Calculated properties

According to r2SCAN, intermetallic NbCo4In (F-43m, cubic) has a density of electronic states at εF of 0.96 per eV per atom.